With r2SCAN+rVV10, we obtain for R3̄c Al₂O₃(011̄2) deposited on Pnma GdAlO₃(110) a work of separation of 2.31 J/m², a shortest distance across of 1.78 Å and an interface dipole of 0.762 eV.